GaAl₂B₂As₅ (space group Imm2, No. 44), -1% uniaxial strain parallel to [100] / DFT (r2SCAN) (remark: without LO-TO splitting) / top optical phonon 618 cm⁻¹
Ga4As3Sb (space group Amm2) / GFN1-xTB (tight binding) (remark: without LO-TO splitting) / top optical phonon 224 cm⁻¹
9R elemental lithium (space group R3̄m, No. 166), -1% uniaxial strain parallel to [0001] / DFT (PBEsol) (remark: without LO-TO splitting) / top optical phonon 291 cm⁻¹
OsPAs (space group Pmn2₁, No. 31) / MACE-MPA-0 (machine-learned potential) (remark: without LO-TO splitting) / top optical phonon 408 cm⁻¹